Simulation summary

SnHfNb2S8 [P2/m], neutral Nb vacancy (site 1 of 2), 24-atom cell | r2SCAN+D3(BJ) (remark: doubtful: the cell, or its vacuum, may be too small for this result) | electronic density of states near the Fermi level (within about 0.4 eV): 0.431 states/eV per atom
Mo2Ir3Co3 intermetallic [Pm], Ir_Co[0] (site 1 of 3), 32-atom host supercell | r2SCAN+rVV10 | electronic density of states near the Fermi level (within about 0.4 eV): 0.584 states/eV per atom | degree of spin polarisation around E_F: 9.10 % | net magnetic moment of the simulation cell (spin only): 13.13 Bohr magnetons | maximum atom-resolved spin moment: 1.480 Bohr magnetons
YMnAl3 intermetallic [Pm-3m] | GGA-PBEsol | electronic density of states near the Fermi level (within about 0.4 eV): 0.390 states/eV per atom | Hill shear modulus: 46.34 GPa | modulus of elasticity (Hill average): 119.4 GPa | elastic constant C11: 252.5 GPa | elastic constant C12: 14.82 GPa | elastic constant C44: 21.64 GPa
strontium nickel germanide Sr2NiGe [R3m] | HSE03 | electronic density of states near the Fermi level (within about 0.4 eV): 0.672 states/eV per atom